| Compound | Space group | Method | Remark | Highest phonon wavenumber at q = 0 (without LO–TO splitting) [cm-1] |
|---|---|---|---|---|
| Fe₃Ir | Pmmn, #59 | r2SCAN meta-GGA | doubtful: it relaxed to a cell whose proportions differ from the given one's by over 8%; without LO-TO splitting | 295 |
| YTaN2 | R-3m | PET-OMat-S (machine-learned potential) | without LO-TO splitting | 502 |